Simulation summary

| Crystal | Symmetry | Case | Method | Remark | Result |
|---|---|---|---|---|---|
| BaSrSnO4 | Cmcm | - | r2SCAN meta-GGA | - | atomic volume 15.7 A^3/atom |
| chalcopyrite ZnSiP2 | I-42d | -1.6% biaxial strain in the (001) plane | DFT (PBEsol) | - | atomic volume 18.4 A^3/atom |
| Au3K2CsSb2 | R-3m | - | PBEsol+D3 | - | reciprocal of the direction-averaged inverse hole effective mass 0.201 mₑ |
| C6Br4O6Ru2 | C2/m | - | r2SCAN+D3(BJ) | - | calculated E_gap 2.59 eV |
| In4AuNiLa12 | P-62m | - | HSE06 hybrid DFT | - | calculated E_gap 0.00 eV |
| CrCo2PdN | P4/mmm | - | DFT (PBEsol) | - | a-axis length 3.754 Å; cell length c 3.785 Å; ρ_calc 9.036 g cm⁻³; average nearest-neighbour interatomic distance 2.036 Å |
| Au5Pt | P-62m | - | PET-MAD-S 1.6 (machine-learned potential) | - | atomic volume 17.4 A^3/atom |
| VTaCu6Te8 | P-4m2 | +3% biaxial (110) strain at constant perpendicular cell length | DFT (PBEsol) | - | electron effective mass 1.14 mₑ |
| Zn3Cd2S2Te3 | Cm | - | PET-OMAD-S+D3(BJ) (machine-learned potential) | - | ΔHf -0.46 eV atom⁻¹ |
| C10H10Br2N2 | P-1 | at 4 GPa | rVV10 | without LO-TO splitting | highest Γ-point phonon frequency 3189 cm⁻¹ |
| AuPd6Fe2 | Fmmm | FM spin arrangement | r2SCAN meta-GGA | - | net magnetization 0.93 μ_B/atom |
| C4H10 | P2_1/c | - | SCC-DFTB+LJ (tight binding) | doubtful | reciprocal of the direction-averaged inverse hole effective mass 4.669 mₑ |
| K4Na2SbBi | P-6m2 | - | PET-MAD-S 1.6 (machine-learned potential) | - | elastic stiffness constant C44 8.66 GPa; νH 0.200; speed of sound (longitudinal, polycrystalline) 3.047 km s⁻¹; polycrystalline transverse sound velocity 1.866 km s⁻¹; Debye temperature from elastic wave velocities 181.2 K |
| Y3Ni4Si4 | Immm | - | DFT (PBEsol) | - | Debye temperature from elastic wave velocities 502.7 K |
| Ga7N5P2 | R3m | - | PET-OMat-S (machine-learned potential) | without LO-TO splitting | highest Γ-point phonon frequency 637 cm⁻¹ |
| AuMgF5 | P-1 | - | DFT (PBEsol) | doubtful | average nearest-neighbour interatomic distance 1.924 Å |